Cu5SnSi (P4/mmm) by TM → DOS within ~0.2 eV of E_F 0.295 states/eV per atom